Zr-Nb-Pd-Ga compound ZrNb₃Pd₄Ga₄ (space group #8); DFT (r2SCAN); average distance between Nb and its 12 nearest neighbours: 2.879 Å; average distance between Zr and its 12 nearest neighbours: 2.889 Å